crystal, symmetry, method, remark, result
Fe15Pd, Pm-3m, r2SCAN, -, shear modulus μ 66.7 GPa; modulus of elasticity in tension 178 GPa; Poisson ratio (ν) 0.34; ρ 8.19 g cm⁻³; inverse volume compressibility 180 GPa; universal anisotropy index A^U 1.0
orthorhombic Mg2N3Ta, "Cmc21, no. 36", r2SCAN, -, Ta quadrupolar coupling constant C_Q (absolute value) 1041 MHz; max. NQR freq. (Ta) 202 MHz
monoclinic Ca3Ga2Ge4O14, "C2, no. 5", r2SCAN, -, conduction-band effective mass 0.40 m₀
tetragonal ErGe2Ru2, "I4/mmm, no. 139", r2SCAN, "metallic, and in good metals electrons carry most of the heat", B/G ratio 2.37; speed of longitudinal sound waves 4.92 km/s; transverse acoustic velocity 2.56 km/s; average speed of sound 2.86 km/s; characteristic Debye temperature Θ 329 K; lower limit of lattice thermal conductivity 0.83 W m-1 K-1
hexagonal LaSi3Ti, "P63/mmc, no. 194", r2SCAN, -, plasma energy 2.99 eV; root-mean-square Fermi velocity 4.89 ×10⁵ m/s; ρλ 29.1 ×10⁻¹⁶ Ω m²; lowest plasma frequency ω_p 2.96 eV; maximum plasma frequency 3.04 eV; product of resistivity and electron mean free path along the most favourable axis 28.7 ×10⁻¹⁶ Ω m²
rhombohedral ClOPa, "R-3m, no. 166", r²SCAN+rVV10, -, 3p orbital population per Cl atom (occupied states) 5.3; mean energy of the filled chlorine 3p states measured from the valence band edge -5.57 eV
rhombohedral KO3Sb, "R-3, no. 148", r2SCAN, -, K-site V_zz -2.22 ×10²¹ V/m²; EFG asymmetry (K) 0.00; K quadrupolar coupling constant C_Q (absolute value) 3.24 MHz; max. NQR freq. (K) 1.62 MHz; Sb-site V_zz 2.07 ×10²¹ V/m²; EFG asymmetry (Sb) 0.00
tetragonal BiCuPd6, "P4/mmm, no. 123", r2SCAN, -, Pd 4d contribution to N(E_F) in states per eV per Pd atom 0.78; Cu 3d contribution to N(E_F) in states per eV per Cu atom 0.25; Bi 6s contribution to N(E_F) in states per eV per Bi atom 0.078; Bi 6p contribution to N(E_F) in states per eV per Bi atom 0.22